- Zr3TiTe8 [C2/m], neutral F interstitial, 24-atom cell: optB88-vdW electronic DOS in a window of about ±0.4 eV centered on the Fermi energy 0.337 states/eV per atom
- monoclinic Ag2SnBiTe4 [P2/m], Bi-site Si (SiBi), 1 in 4: DFT (r2SCAN) (remark: doubtful) electronic DOS in a window of about ±0.4 eV centered on the Fermi energy 0.288 states/eV per atom
- trigonal Y3PdZn3Ge2 [P31m]: r2SCAN+rVV10 electronic DOS in a window of about ±0.4 eV centered on the Fermi energy 0.359 states/eV per atom
- cubic Ti2PdZn [F-43m], Zn-site In (InZn), 1 in 8: SOGGA electronic DOS in a window of about ±0.4 eV centered on the Fermi energy 0.867 states/eV per atom, DOS spin polarization near EF 71.36 %, net spin magnetisation per cell 17.11 Bohr magnetons, maximum site-projected spin moment 1.076 Bohr magnetons
- monoclinic Pb3Sn2HgTe6 [Pm]: DFT (PBEsol) electronic DOS in a window of about ±0.4 eV centered on the Fermi energy 0.247 states/eV per atom
- hexagonal InVSe2 [P-6m2]: SCAN+rVV10 electronic DOS in a window of about ±0.4 eV centered on the Fermi energy 0.558 states/eV per atom
- tetragonal SrCr2As2 [I4/mmm], neutral interstitial H atom (H_i), 25-atom cell: DFT (PBEsol) (remark: not the ground state) electronic DOS in a window of about ±0.4 eV centered on the Fermi energy 0.821 states/eV per atom, DOS spin polarization near EF 10.79 %, net spin magnetisation per cell 19.09 Bohr magnetons, maximum site-projected spin moment 1.932 Bohr magnetons
- Ta4W3Ru [Pmmm], neutral W vacancy (site 2 of 2), 32-atom cell: DFT (r2SCAN) electronic DOS in a window of about ±0.4 eV centered on the Fermi energy 0.576 states/eV per atom
- rock-salt CrN [Fm-3m], Cr-site Ti (TiCr), 1 in 16: hybrid DFT (HSE06) (remark: not the ground state) electronic DOS in a window of about ±0.4 eV centered on the Fermi energy 0.065 states/eV per atom, DOS spin polarization near EF -48.10 %, maximum site-projected spin moment 2.646 Bohr magnetons
- rhombohedral BaMgPdAl [R3m], Al-site Ga (GaAl), 1 in 8: DFT (r2SCAN) electronic DOS in a window of about ±0.4 eV centered on the Fermi energy 0.674 states/eV per atom
- rhombohedral Cr2Hf2WC5 [R-3m]: DFT (PBEsol) electronic DOS in a window of about ±0.4 eV centered on the Fermi energy 0.497 states/eV per atom, DOS spin polarization near EF 32.85 %, maximum site-projected spin moment 1.595 Bohr magnetons
- delta-Al3Ni2: DFT (PBEsol) electronic DOS in a window of about ±0.4 eV centered on the Fermi energy 0.284 states/eV per atom
- trigonal BaOsFeO6 [P312], neutral interstitial F atom (F_i), 27-atom cell: DFT (PBEsol) electronic DOS in a window of about ±0.4 eV centered on the Fermi energy 0.379 states/eV per atom, DOS spin polarization near EF -48.50 %, net spin magnetisation per cell 4.912 Bohr magnetons, maximum site-projected spin moment 2.552 Bohr magnetons
- trigonal TaNb3W2C3 [P3m1], neutral W antisite on the Ta site (WTa), 36-atom cell: DFT (PBEsol) electronic DOS in a window of about ±0.4 eV centered on the Fermi energy 0.392 states/eV per atom
- Mg14YSn [Amm2]: hybrid DFT (HSE06) electronic DOS in a window of about ±0.4 eV centered on the Fermi energy 0.381 states/eV per atom
- Ta4WC2N3 [P3m1], neutral N-on-C antisite (next to 6 Ta), 40-atom cell: DFT (PBEsol) electronic DOS in a window of about ±0.4 eV centered on the Fermi energy 0.264 states/eV per atom
- Ti6O2N [P42/mnm]: hybrid DFT (HSE06) electronic DOS in a window of about ±0.4 eV centered on the Fermi energy 0.407 states/eV per atom
- trigonal InAlNSb [P3m1], neutral missing N atom (VN), 36-atom cell: DFT (r2SCAN) electronic DOS in a window of about ±0.4 eV centered on the Fermi energy 0.211 states/eV per atom
- Bi3Te4, sheet: vdW-DF-C09 (remark: doubtful) electronic DOS in a window of about ±0.4 eV centered on the Fermi energy 0.448 states/eV per atom
- tetragonal CaRh2GaSi [I4mm], Ga-site In (InGa), 1 in 5: hybrid DFT (HSE06) electronic DOS in a window of about ±0.4 eV centered on the Fermi energy 0.317 states/eV per atom
- ZrTiTe4 [P2/m]: r2SCAN+D3(BJ)-ATM electronic DOS in a window of about ±0.4 eV centered on the Fermi energy 0.390 states/eV per atom
- hexagonal HfPdZn4 [P6/mmm], neutral interstitial B atom (B_i), 36-atom cell: DFT (PBEsol) electronic DOS in a window of about ±0.4 eV centered on the Fermi energy 0.332 states/eV per atom
- monoclinic Ag8In3 [C2/m]: DFT-LDA electronic DOS in a window of about ±0.4 eV centered on the Fermi energy 0.278 states/eV per atom
- trigonal TaWSe3Te [P3m1], neutral Se antisite on the Ta site (SeTa) (next to 6 Se), 36-atom cell: DFT (r2SCAN) (remark: doubtful: the cells may differ in a second way, such as a distortion that only some of them made, so their differences needn't come from the stated change) electronic DOS in a window of about ±0.4 eV centered on the Fermi energy 0.217 states/eV per atom
- LaYOs4 [F-43m], Zr substituting for Y, 1 in 4: r2SCAN+D3(BJ)-ATM+SOC electronic DOS in a window of about ±0.4 eV centered on the Fermi energy 0.958 states/eV per atom
- B19 TiPd [Pmma], Zr substituting for Ti, 1 in 16: r2SCAN+SOC electronic DOS in a window of about ±0.4 eV centered on the Fermi energy 1.054 states/eV per atom
- rhombohedral MgV2O4 [R3m], neutral missing Mg atom (Va_Mg) (4-fold site), 28-atom cell: DFT (PBEsol) electronic DOS in a window of about ±0.4 eV centered on the Fermi energy 0.593 states/eV per atom, DOS spin polarization near EF 81.08 %, net spin magnetisation per cell 13.98 Bohr magnetons, maximum site-projected spin moment 1.534 Bohr magnetons
- CaMo6S8 [R-3]: GFN1-xTB (tight binding) electronic DOS in a window of about ±0.4 eV centered on the Fermi energy 0.688 states/eV per atom
- hexagonal Ti4In3 [P63/m]: DFT (r2SCAN) electronic DOS in a window of about ±0.4 eV centered on the Fermi energy 0.938 states/eV per atom
- monoclinic PtSTe [Cm]: DFT-LDA electronic DOS in a window of about ±0.4 eV centered on the Fermi energy 0.284 states/eV per atom
- orthorhombic Ba2F5 [Ibam], F-site Cl (ClF) (site 2 of 3), 5% Cl: r2SCAN+SOC (remark: doubtful: the cell isn't fully relaxed) electronic DOS in a window of about ±0.4 eV centered on the Fermi energy 0.253 states/eV per atom
- tetragonal SrY3In4 [P4/mmm], neutral missing In atom (VIn), 32-atom cell: DFT (PBEsol) electronic DOS in a window of about ±0.4 eV centered on the Fermi energy 0.660 states/eV per atom